DFT results

Q: What does HSE06 hybrid DFT give for γ-BaAlF5 [P21]?
A: The theoretical band gap E<sub>g</sub> is 9.9 eV.

Task: estimate the linear response in LDA result for Hf<sub>2</sub>CS MAX phase.
Answer: max. Stoner factor 0.30